α-Ga2O3 (11-20) covered by Mo2B by r2SCAN => areal energy density of the interface 1.75 J m-2
Sr0.5Pb0.5SnO3/SrZrO3 on Sr0.5Pb0.5SnO3(001) by a dielectric-dependent hybrid + spin-orbit coupling => hole barrier from Sr0.5Pb0.5SnO3 into SrZrO3 0.909 eV, calculated bandgap of Sr0.5Pb0.5SnO3 3.290 eV, calculated bandgap of SrZrO3 5.906 eV